amorphous SiOCN with 11% H (modelled as Si40O40N18C10H14), reaction Si-N + H2S → Si-SH + H-N of one molecule with one Si-N bond, at one 1.74 Å bond picked as typical, with the attacked Si bonded to 3 O and 1 N, and the leaving N to 1 H and 2 Si at angles of 107° and 139° to the bond by rev-vdW-DF2 on r²SCAN+rVV10 geometries (remark: not checked against measurements; the glass is a bond-switching model) → energy of the molecule beside the bond before it reacts (relative to the free gas and the empty glass) -0.39 eV
x = 1.75 composition of a-SiOₓ modeled by Si₄₀O₇₀, reaction Si-Si + HCl → Si-Cl + H-Si of one molecule with one Si-Si bond, for cleavage of one 2.35 Å bond chosen for its low TS energy, with attack on Si bound to 3 O and 1 Si, the leaving-group Si joined to 3 O and 1 Si at 102°, 103° and 132° to the cleaved bond by r²SCAN+rVV10 (remark: not checked against measurements; the glass is a bond-switching model) → energy of the molecule beside the bond before it reacts (relative to the free gas and the empty glass) -0.38 eV
non-crystalline CaMgSi₂O₆, reaction Si-O + NH3 → Si-NH2 + H-O of one molecule with one Si-O bond, at a representative 1.68 Å Si–O bond, with the attacked Si coordinated by 4 O, and the leaving O by 2 Si and 1 Ca at 89° and 124° to that bond by r²SCAN on r²SCAN+rVV10 geometries (remark: not checked against measurements; a learned potential made the glass; other bonds change too; the search is unsure in glasses with a metal; includes a lasting rearrangement of the glass) → energy of the molecule beside the bond before it reacts (relative to the free gas and the empty glass) 1.74 eV
amorphous organosilicate dielectric (SiCOH) averaging 0.33 methyl groups per silicon atom (simulated as Si₃₀C₁₀O₅₅H₃₀), reaction Si-O + CH3OH → Si-OCH3 + H-O of one molecule with one Si-O bond, for one representative 1.64 Å Si–O bond, attacked Si coordinated by 3 O and 1 C, leaving O by 2 Si, Si–O–Si angle 132° by r²SCAN on r²SCAN+rVV10 geometries (remark: not checked against measurements; the glass is a bond-switching model) → energy of the molecule beside the bond before it reacts (relative to the free gas and the empty glass) -0.21 eV
amorphous La2Si2O7, reaction La-O + H2S → La-SH + H-O of one molecule with one La-O bond, at one 2.41 Å bond picked for a low transition state, with the attacked La bonded to 7 O, and the leaving O to 1 Si and 2 La at angles of 97° and 121° to the bond by rev-vdW-DF2 on r²SCAN+rVV10 geometries (remark: not checked against measurements; a learned potential made the glass; other bonds change too; the search is unsure in glasses with a metal) → energy of the molecule beside the bond before it reacts (relative to the free gas and the empty glass) -0.48 eV
amorphous GeSe, reaction Ge-Se + CH3OH → Ge-OCH3 + H-Se of one molecule with one Ge-Se bond, at one 2.41 Å bond picked for a low transition state and for a low product, with the attacked Ge bonded to 1 Se and 3 Ge, and the leaving Se to 2 Ge at an angle of 113° to the bond by r²SCAN+rVV10 (remark: not checked against measurements; a learned potential made the glass) → energy of the molecule beside the bond before it reacts (relative to the free gas and the empty glass) -0.77 eV
non-crystalline As₂Se₃, reaction As-Se + HCl → As-Cl + H-Se of one molecule with one As-Se bond, attack at the As of one AsSe3 unit, 2.42 Å bond taken as typical, leaving Se shared by 2 As with a bridging angle of 100° by r²SCAN on r²SCAN+rVV10 geometries (remark: not checked against measurements; a learned potential made the glass) → energy of the molecule beside the bond before it reacts (relative to the free gas and the empty glass) 1.08 eV
non-crystalline Hf₂Si₂O₅N₂, reaction Si-N + H2 → Si-H + H-N of one molecule with one Si-N bond, at one 1.68 Å bond picked for a low transition state, with the attacked Si bonded to 2 O and 2 N, and the leaving N to 2 Si and 1 Hf at angles of 121° and 128° to the bond by r²SCAN on r²SCAN+rVV10 geometries (remark: not checked against measurements; a learned potential made the glass; the search is unsure in glasses with a metal) → energy of the molecule beside the bond before it reacts (relative to the free gas and the empty glass) 0.36 eV
hydrogenated a-SiC containing 42 atom % H (Si₄₀C₄₄H₆₀ supercell), reaction Si-C + HBr → Si-Br + H-C of one molecule with one Si-C bond, at one 1.89 Å Si–C bond chosen for a low-energy product, with the attacked Si bonded to 4 C and the leaving C bonded to 1 H and 3 Si at 84°, 113° and 116° to the bond by r²SCAN+rVV10 (remark: not checked against measurements; the glass is a bond-switching model) → energy of the molecule beside the bond before it reacts (relative to the free gas and the empty glass) 0.28 eV
BPSG dielectric containing three boron and two phosphorus atoms per 14 silicon atoms (represented by Si₂₈B₆P₄O₇₅), reaction P=O + HCl → P(Cl)-OH of one molecule with one P=O bond, for a typical P=O bond of 1.45 Å, d(P–O) = 1.45, 1.56, 1.56, 1.58 Å at the attacked P, doubly bonded O coordinated to 1 P by PBE0-D3(BJ) on r²SCAN+rVV10 geometries (remark: not checked against measurements; the glass is a bond-switching model; includes a lasting rearrangement of the glass) → energy of the molecule beside the bond before it reacts (relative to the free gas and the empty glass) -0.41 eV
non-crystalline TiSi₂O₆, reaction Si-O + NH3 → Si-NH2 + H-O of one molecule with one Si-O bond, attack at the Si of one SiO4 unit, 1.63 Å bond taken as typical, leaving O shared by 2 Si with a bridging angle of 126° by PBE0-D3(BJ) on r²SCAN+rVV10 geometries (remark: not checked against measurements; a learned potential made the glass; other bonds change too; the search is unsure in glasses with a metal; counted from a lower form of the glass) → energy of the molecule beside the bond before it reacts (relative to the free gas and the empty glass) -0.61 eV
non-crystalline La₂O₃, reaction La-O + NH3 → La-NH2 + H-O of one molecule with one La-O bond, one representative scissile bond (2.36 Å), attacked La centre bound to 6 O, leaving-group O bound to 4 La at 100°, 120° and 133° to the scissile bond by r²SCAN on r²SCAN+rVV10 geometries (remark: not checked against measurements; a learned potential made the glass; other bonds change too; the search is unsure in glasses with a metal) → energy of the molecule beside the bond before it reacts (relative to the free gas and the empty glass) 0.54 eV
non-crystalline HfSiO₄, reaction Hf-O + CH3OH → Hf-OCH3 + H-O of one molecule with one Hf-O bond, reaction at one typical 2.11 Å bond, where the attacked Hf has 6 O ligands and the departing O binds 1 Si and 2 Hf at 92° and 135° to that bond by r²SCAN+rVV10 (remark: not checked against measurements; a learned potential made the glass; the search is unsure in glasses with a metal) → energy of the molecule beside the bond before it reacts (relative to the free gas and the empty glass) 0.25 eV
non-crystalline HfAl₂O₅, reaction Hf-O + NH3 → Hf-NH2 + H-O of one molecule with one Hf-O bond, single site chosen for a low-energy product: bond length 1.96 Å, Hf under attack with 6 O neighbors, departing O with 2 Hf neighbors and a bond angle of 139° by PBE0-D3(BJ) on r²SCAN+rVV10 geometries (remark: not checked against measurements; a learned potential made the glass; other bonds change too; the search is unsure in glasses with a metal) → energy of the molecule beside the bond before it reacts (relative to the free gas and the empty glass) 0.77 eV
amorphous GeSe2, reaction Ge-Se + HCl → Ge-Cl + H-Se of one molecule with one Ge-Se bond, at one 2.4 Å bond picked for a low product, with the attacked Ge bonded to 4 Se, and the leaving Se to 2 Ge at an angle of 79° to the bond by r²SCAN+rVV10 (remark: not checked against measurements; a learned potential made the glass) → energy of the molecule beside the bond before it reacts (relative to the free gas and the empty glass) -0.42 eV
organosilicate glass (SiCOH) with CH3/Si = 1 (Si₂₂C₂₂O₃₃H₆₆ model), reaction Si-O + H2S → Si-SH + H-O of one molecule with one Si-O bond, one site selected for low final-state energy, d(Si–O) = 1.65 Å, ∠Si–O–Si = 128°, attacked Si with 3 O and 1 C neighbors, leaving O with 2 Si by r²SCAN+rVV10 (remark: not checked against measurements; the glass is a bond-switching model) → energy of the molecule beside the bond before it reacts (relative to the free gas and the empty glass) -0.23 eV
hydrogenated amorphous silicon carbonitride (SiCN:H) with 21% H (modelled as Si46N32C26H28), reaction Si-C + HCl → Si-Cl + H-C of one molecule with one Si-C bond, at one 1.96 Å bond picked for a low transition state and as typical, with the attacked Si bonded to 2 N and 2 C, and the leaving C to 1 H and 3 Si at angles of 106°, 114° and 120° to the bond by PBE0-D3(BJ) on r²SCAN+rVV10 geometries (remark: not checked against measurements; the glass is a bond-switching model; this glass's gap and easiest reactions may be those of defects) → energy of the molecule beside the bond before it reacts (relative to the free gas and the empty glass) -0.58 eV
hydrogenated amorphous Si network (H₁₂Si₁₀₈) in which 10% of the atoms are H, reaction Si-H + H2S → Si-SH + H2 of one molecule with one Si-H bond, single Si–H bond (1.5 Å) chosen for a low TS energy, attacked Si with 1 H and 3 Si neighbours, leaving H with 1 Si neighbours by rev-vdW-DF2 on r²SCAN+rVV10 geometries (remark: not checked against measurements; a learned potential made the glass; other bonds change too; some cells of the glass have a lower form) → energy of the molecule beside the bond before it reacts (relative to the free gas and the empty glass) -0.38 eV
amorphous Ga2O3, reaction Ga-O + H2S → Ga-SH + H-O of one molecule with one Ga-O bond, at one 1.85 Å bond picked as typical, with the attacked Ga bonded to 5 O, and the leaving O to 2 Ga at an angle of 126° to the bond by r²SCAN on r²SCAN+rVV10 geometries (remark: not checked against measurements; a learned potential made the glass; other bonds change too; the search is unsure in glasses with a metal) → energy of the molecule beside the bond before it reacts (relative to the free gas and the empty glass) 1.93 eV
non-crystalline SnO₂, reaction Sn-O + H2 → Sn-H + H-O of one molecule with one Sn-O bond, attack at Sn 5-fold coordinated by O, leaving O 2-fold coordinated by Sn with a 128° bond angle, one 1.93 Å bond chosen for low TS and product energies by PBE0-D3(BJ) on r²SCAN+rVV10 geometries (remark: not checked against measurements; a learned potential made the glass; the search is unsure in glasses with a metal) → energy of the molecule beside the bond before it reacts (relative to the free gas and the empty glass) 0.28 eV
non-crystalline MgSiO₃, reaction Mg-O + NH3 → Mg-NH2 + H-O of one molecule with one Mg-O bond, site picked for a low product: 1.88 Å bond, attacked Mg coordinated by 4 O, leaving O coordinated by 1 Si and 2 Mg at 118°, 119° to the bond by rev-vdW-DF2 on r²SCAN+rVV10 geometries (remark: not checked against measurements; a learned potential made the glass; other bonds change too; the search is unsure in glasses with a metal) → energy of the molecule beside the bond before it reacts (relative to the free gas and the empty glass) -1.13 eV
non-crystalline GeO₂, reaction Ge-O + CH3OH → Ge-OCH3 + H-O of one molecule with one Ge-O bond, for cleavage of one 1.77 Å bond selected for a low transition-state energy, where the attacked Ge has 4 O neighbors and the departing O has 2 Ge neighbors, with an Ge–O–Ge angle of 124° by PBE0-D3(BJ) on r²SCAN+rVV10 geometries (remark: not checked against measurements; a learned potential made the glass; other bonds change too) → energy of the molecule beside the bond before it reacts (relative to the free gas and the empty glass) -0.87 eV
amorphous Al3O3N, reaction Al-O + H2 → Al-H + H-O of one molecule with one Al-O bond, at one 1.74 Å bond picked for a low transition state, with the attacked Al bonded to 3 O and 1 N, and the leaving O to 3 Al at angles of 117° and 126° to the bond by rev-vdW-DF2 on r²SCAN+rVV10 geometries (remark: not checked against measurements; a learned potential made the glass; the search is unsure in glasses with a metal) → energy of the molecule beside the bond before it reacts (relative to the free gas and the empty glass) 0.67 eV
x = 1.5 composition of a-SiOₓ modeled by Si₄₄O₆₆, reaction Si-O + H2 → Si-H + H-O of one molecule with one Si-O bond, at one 1.65 Å bond picked for a low product, with the attacked Si bonded to 2 O and 2 Si, and the leaving O to 2 Si at an angle of 153° to the bond by PBE0-D3(BJ) on r²SCAN+rVV10 geometries (remark: not checked against measurements; the glass is a bond-switching model) → energy of the molecule beside the bond before it reacts (relative to the free gas and the empty glass) 0.02 eV
non-crystalline In₂O₃, reaction In-O + H2 → In-H + H-O of one molecule with one In-O bond, one representative scissile bond (2.23 Å), attacked In centre bound to 6 O, leaving-group O bound to 4 In at 101°, 103° and 114° to the scissile bond by PBE0-D3(BJ) on r²SCAN+rVV10 geometries (remark: not checked against measurements; a learned potential made the glass; other bonds change too; the search is unsure in glasses with a metal) → energy of the molecule beside the bond before it reacts (relative to the free gas and the empty glass) 1.09 eV
non-crystalline Ta₂O₅, reaction Ta-O + H2S → Ta-SH + H-O of one molecule with one Ta-O bond, attack at the Ta of one TaO6 unit, 1.9 Å bond taken as typical, leaving O shared by 2 Ta with a bridging angle of 141° by PBE0-D3(BJ) on r²SCAN+rVV10 geometries (remark: not checked against measurements; a learned potential made the glass; other bonds change too; the search is unsure in glasses with a metal) → energy of the molecule beside the bond before it reacts (relative to the free gas and the empty glass) 1.57 eV